Calculated properties

Compound	Symmetry	System	Functional	Computed Eg [eV]
SnCdF4	R-3m, No. 166	-	HSE06@PBE	3.28
BiVSe4	P-6m2, No. 187	+1.5% shear, axes [11-20] and [0001]	PBE+D3(BJ)	0.00